DFT results

Within r²SCAN, HfNbAl4 (F-43m) is found to have a room-temperature resistivity of 19 uOhm cm.
Within PBEsol, Nb3PtRh2 (P4/mmm) is found to have a room-temperature resistivity of 18 uOhm cm.
Within PBEsol, AlB8Mg2Ta (P6/mmm) is found to have a room-temperature resistivity of 10 uOhm cm.
Within r²SCAN, NbSi (P213) is found to have a room-temperature resistivity of 33 uOhm cm.
Within PBEsol, NbN (Cm) is found to have a room-temperature resistivity of 68 uOhm cm. Measurements on NbN (phase not stated) find a resistivity of 60 μΩ cm (293 K).
Within r²SCAN, MAX-phase niobium gallium carbide is found to have a room-temperature resistivity of 24 uOhm cm.
Within PBEsol, As4MoTaW2 (Pmm2) (on the lattice of TaW2MoP4) is found to have a room-temperature resistivity of 15 uOhm cm.
Within PBEsol, Ga3Ta2Zn (R-3m) is found to have a room-temperature resistivity of 17 uOhm cm.
Pd3Ti2 (C2/m) was studied in PBEsol, where its room-temperature resistivity equals 58 uOhm cm.
Within PBEsol, AlY4Ga3 (P4/mmm) is found to have a room-temperature resistivity of 22 uOhm cm.
Within PBEsol, L12 Pt3Ti (Pm-3m) is found to have a room-temperature resistivity of 14 uOhm cm.
Sr2P (I41/amd) was studied in r²SCAN (remark: doubtful), where its room-temperature resistivity equals 326 uOhm cm.